When Sr₃MnN₃ [No. 176] (spins ferromagnetic) is calculated with DFT (r2SCAN), the average DOS within approximately ±0.4 eV of the Fermi level is 0.406 states/eV per atom, the spin polarization near EF is 64.46 % and the highest spin magnetic moment among all atomic sites is 1.382 μB. When KZnBi [No. 129] is calculated with hybrid DFT (HSE06), the calculated band-gap energy is 0.00 eV. We ran DFT-PBEsol on InAl₂Ga₂Sb₅ [No. 1] and found that its effective mass of electrons is 0.03 m0. We ran DFT (r2SCAN) on tetragonal scheelite LuNbO₄ and found that its volume per atom is 11.9 Å³ per atom.